Computed values

| formula | space group | case | functional | γ_surf [J/m^2] |
|---|---|---|---|---|
| Rh2As | Fm-3m | (111) surface | r²SCAN+rVV10 | 1.87 |